First-principles data

Q: What does HSE06-D3(BJ)//r²SCAN+rVV10 give for the etch step (*CH2)2(*O)SiF + HF(g) → (*CH2)(*O)SiF2 + *CH3 (HF breaking the Si-C back bond; CH2 in place of two of the site's O neighbours) on hydroxylated α-cristobalite SiO<sub>2</sub>(101) with 4.9 single silanols per nm² (1.63 nm² cell) (remark: r2SCAN+rVV10 missed its lab check on barriers)?
A: The activation barrier (from the adsorbed state) is 2.31 eV, the transition-state energy (relative to the separated reactants) is 1.68 eV and the reverse barrier is 2.52 eV.